Calculated properties

Pb adatom on a free-standing 1T-HfSe2 monolayer containing a single top-layer Se vacancy / rev-vdW-DF2 on r2SCAN+rVV10 geometries (remark: the same calculation in r2SCAN+rVV10 missed its lab check) / binding energy at the most stable site, relative to the free atom (positive = bound): 2.98 eV / ΔE at the most stable site, relative to an adatom on the defect-free sheet: -0.79 eV
SiO2 on the polar faces of Al0.25Ga0.75N, Al atom (bonded to 1 O at 1.80 Å and 3 N at 1.85 to 1.88 Å; bonded to the added O; 1.5 Å into the Al0.25Ga0.75N from the interface at the N face (000-1) of Al0.25Ga0.75N) at an N dangling bond (backed by two Ga and one Al) with O in place of the N (charge 0; 1.1 Å into the Al0.25Ga0.75N from the interface at the N face (000-1) of Al0.25Ga0.75N) in a stack / HSE06 ΔSCF (remark: atoms' shifts narrowly missed their lab check; one small model of the interface; the frozen core made Al's shifts 12% off in test molecules) / defect-induced shift in the Al 2p binding energy of the same atom: 0.23 eV